zinc-blende ZnSe, Sr_Zn by HSE06 hybrid DFT => nearest-neighbour distance dNN of Sr (neighbour: Se), charge +1 2.84 Å, Sr off-site displacement, q = +1 0.91 Å, nearest-neighbour distance dNN of Sr (neighbour: Se), charge 0 2.79 Å, Sr off-site displacement, q = 0 0.12 Å
cristobalite-like GeSe2 (I-42d, No. 122), Sr_Ge by DD-RSH-CAM => nearest-neighbour distance dNN of Sr (neighbour: Se), charge +4 3.03 Å, Sr off-site displacement, q = +4 2.42 Å, nearest-neighbour distance dNN of Sr (neighbour: Se), charge +2 2.89 Å, Sr off-site displacement, q = +2 2.07 Å, nearest-neighbour distance dNN of Sr (neighbour: Se), charge 0 2.83 Å, Sr off-site displacement, q = 0 2.54 Å
cubic ordered Mg0.25Zn0.75Se (P-43m, No. 215), Sr_Zn, chemically ordered alloy by HSE06 hybrid DFT => nearest-neighbour distance dNN of Sr (neighbour: Se), charge 0 2.86 Å, Sr off-site displacement, q = 0 0.05 Å